Computed values

Q: What does r²SCAN give for the N-F pair (N(C)–F(i)) in 4H-silicon carbide (4H polytype, 0 charge state, C site with 4 Si neighbors at 1.89 Å) (remark: such values missed their lab check; the frozen core may make Si's shifts 10 to 20% too large)?
A: The initial-state E_B(defective) − E_B(pristine) for Si 2p, averaged over 2 atoms 1.6 Å from the defect center is 0.92 eV, the initial-state E_B(defective) − E_B(pristine) for Si 2p, averaged over 2 atoms 2.6 Å from the defect center is 0.49 eV, the Si 2p E_B(defective) − E_B(pristine) in the initial-state picture for an atom 2.7 Å from the defect centre is 0.09 eV, the Si 2p E_B(defective) − E_B(pristine) in the initial-state picture for an atom 2.8 Å from the defect centre is 0.15 eV, the initial-state E_B(defective) − E_B(pristine) for Si 2p, averaged over 2 atoms 3.6 Å from the defect center is 0.02 eV and the initial-state E_B(defective) − E_B(pristine) for Si 2p, averaged over 2 atoms 4.1 Å from the defect center is -0.23 eV.

Q: What does r2SCAN on r2SCAN+rVV10 geometries give for intact adsorbed Si(OEt)4 on a-SiO2 with CH3 bonded to surface Si at 4.1 groups/nm² (surface coverage 0.69 nm⁻²) (remark: one small patch, and a learned potential made the glass)?
A: The vacuum level with the adsorbate relative to that of the adsorbate-free surface is -0.01 eV.